{"formula": "ZrC", "sg": "Fm-3m, cubic", "case": "cleavage along the (210) plane, stepped cut, 4.71 × 10.54 Å cell", "xc": "RPBE on rescaled r²SCAN geometries", "remark": "not checked against measurements", "relaxed work of separation W_sep for the lowest-energy structure found with r2SCAN (both surfaces combined) [J m⁻²]": 4.00}